One Xe atom in densified amorphous SiO2 (at one cell's bottleneck, in a ring of 9 Si and 9 O atoms, centred 1.64 Å from the nearest atom of the undisturbed glass, closest contact Xe to O 2.68 Å) was studied in PBE0-D3(BJ) on r2SCAN+rVV10 geometries (remark: not checked against measurements; the glass is a bond-switching model), where its permeation activation energy E_P (maximum along the most favorable pathway through the glass, measured from the free gas) equals 4.43 eV and its migration barrier from the lowest-energy site to the highest saddle point on the most favorable path through the glass equals 3.66 eV.
One HCl molecule in OSG (SiCOH) with two methyl groups per three Si atoms (modeled as Si₂₇C₁₈O₄₅H₅₄) (at the bottleneck in one periodic cell, closest contact 2.24 Å between H of the gas and H of the glass, opening centred 1.82 Å from the nearest atom of the undisturbed structure) was studied in PBE0-D3(BJ) on r2SCAN+rVV10 geometries (remark: not checked against measurements; the glass is a bond-switching model; a lower path may be missing), where its permeation activation energy E_P (maximum along the most favorable pathway through the glass, measured from the free gas) equals 0.05 eV and its migration barrier from the lowest-energy site to the highest saddle point on the most favorable path through the glass equals 0.48 eV.